Simulation summary

## K₂Sc₂As₂O in No. 139
r²SCAN+SOC results
SOC-induced valence-band spin splitting: 0.00 meV
coefficient α of the SOC-induced valence-band spin splitting: 0.00 eV Å
SOC-induced conduction-band spin splitting: 0.00 meV
coefficient α of the linear-in-k spin splitting in the conduction band: 0.00 eV Å

## Ti₆IrZn in No. 200
r2SCAN results
imaginary dielectric function ε_2 (interband only) at 0.5 eV: 78
imaginary dielectric function ε_2 (interband only) at 0.75 eV: 60
imaginary dielectric function ε_2 (interband only) at 1 eV: 51
imaginary dielectric function ε_2 (interband only) at 1.25 eV: 48
imaginary dielectric function ε_2 (interband only) at 1.5 eV: 37
imaginary dielectric function ε_2 (interband only) at 2 eV: 24

## RuAsTe in No. 14
r2SCAN results
energy separation ΔE to the next valence band: 0.00 eV

## mawsonite (Cu₆Fe₂SnS₈)
r2SCAN results
total magnetic moment per atom: 0.00 μB/atom

## Zr₂AuGa₃ in No. 8
r2SCAN results
Zr 4d partial density of states at the Fermi level per eV per Zr atom: 0.81
Au 5d partial density of states at the Fermi level per eV per Au atom: 0.11
Ga 4s partial density of states at the Fermi level per eV per Ga atom: 0.021
Ga 4p partial density of states at the Fermi level per eV per Ga atom: 0.15

## clinopyroxene CaFeGe₂O₆
r²SCAN+U results
elastic stiffness C11: 205 GPa
elastic stiffness C12: 80.1 GPa
elastic stiffness C13: 75.4 GPa
elastic stiffness C22: 139 GPa
elastic stiffness C23: 67.7 GPa
elastic stiffness C33: 214 GPa

## Y₂Pd₃ in No. 71
r2SCAN results
elastic stiffness C11: 133 GPa
elastic stiffness C12: 98.4 GPa
elastic stiffness C13: 85.3 GPa
elastic stiffness C22: 142 GPa
elastic stiffness C23: 75.2 GPa
elastic stiffness C33: 151 GPa

## Fe₂As₂O₇·2H₂O in No. 14
r²SCAN+U results
average Bader charge of Fe: 1.55 e
average Bader charge of H: 0.63 e
average Bader charge of As: 2.82 e
average Bader charge of O: -1.25 e

## Pd₇AuAs₂ in No. 139
r2SCAN results
imaginary dielectric function ε_2 (interband only) at 3 eV: 12
imaginary dielectric function ε_2 (interband only) at 5 eV: 5.2

## Ca₅CdPb₃ in No. 193
HSE06 results
computed bandgap energy: 0.00 eV

## CrNb3Se6 in P6322
r2SCAN results
saturation magnetic polarisation J_s: 0.17 T
spin polarization ratio at the Fermi level: 86 %

## TiFeRhGe in F-43m
r2SCAN results
mean Bader atomic volume of titanium: 9.2 Å³
mean Bader atomic volume of iron: 12.4 Å³
mean Bader atomic volume of rhodium: 17.3 Å³
mean Bader atomic volume of germanium: 14.6 Å³